Computed values

Sr$_{3}$Ca$_{4}$, (101) film, about 9 Å thick ({710} on the underlying cubic axes), with Ba for the outermost Ca
functional: HSE
work function: 2.45 eV

orthorhombic MgCdSSe (Pmn2$_{1}$), (100) slab, 8.3 Å film
functional: HSE
calculated direct band gap: 3.261 eV

La2Pd3Zn6 (P-62m)
functional: PET-OMat-S (machine-learned potential)
volume: 19.7 Å³ per atom

rhombohedral YB (R$\bar{3}$m), Y$_{\mathrm{i}}$[0], 28-atom cell, B-rich
functional: SG4
remark: doubtful: it includes the strain energy of another functional's geometry
formation energy E$_{f}$: 5.01 eV

CaPd6Bi (P4/mmm), Eu substituting for Ca, 1 in 4
functional: GGA-PBEsol
DOS near E$_{F}$ (about ±0.4 eV): 0.777 states/eV per atom
near-E$_{F}$ spin polarization: 32.51 %
net magnetic moment of the simulation cell (spin only): 6.464 μB
highest spin moment of any atom: 6.444 μB

monoclinic Sr$_{4}$CuAg$_{3}$Zn$_{2}$ (Cm)
functional: MACE-MPA-0 (machine-learned potential)
bulk modulus B: 21 GPa

tetragonal Au$_{4}$Ag$_{3}$Al (P4/mmm)
functional: r²SCAN
DOS near E$_{F}$ (about ±0.2 eV): 0.261 states/eV per atom

monoclinic Mg$_{3}$Se$_{2}$Te (Cc)
functional: SOGGA
calculated largest energy gap near the Fermi level: 2.146 eV
calculated gap between the highest occupied and lowest unoccupied levels: 2.146 eV

tetragonal CoSn$_{2}$ (cobalt distannide) (I4/mcm)
functional: r²SCAN
DOS near E$_{F}$ (about ±0.4 eV): 0.510 states/eV per atom

monoclinic ordered In$_{0.4}$Al$_{0.6}$P (Cm), In$_{\mathrm{P}}$[0] (site 5 of 5), 30-atom cell
functional: GGA-PBEsol
remark: doubtful
net magnetic moment of the simulation cell (spin only): 0.221 μB
highest spin moment of any atom: 0.019 μB

monoclinic KICl$_{2}$ (potassium dichloroiodate(I)) (C2/c)
functional: GGA-PBEsol
lattice parameter along the a axis: 14.24 angstrom
length of lattice vector b: 4.856 angstrom
cell length c: 9.002 angstrom

tetragonal ZrTi$_{2}$In$_{5}$ (I4/mmm), (100) slab, 8.5 Å film
functional: GGA-PBEsol
work function: 4.24 eV